Computed values

According to rev-vdW-DF2, the band of the Mo-Cl stretch of Cl bonded to Mo (one mode per cell) at the reacting site after the step O-MoCl4* + BEt3 → O-MoEtCl3* + BEt2Cl (earlier: MoCl5 binds at O-H and loses Cl as HCl) on hydroxylated α-cristobalite SiO2(101) (single silanols, 4.9 OH/nm²) (cell area 1.6 nm²) (remark: not checked against measurements; the product may have lower forms; less sure, as it couples to atoms that were held) has an IR band intensity per simulation cell (electric field along the surface normal) of 6.6 km/mol.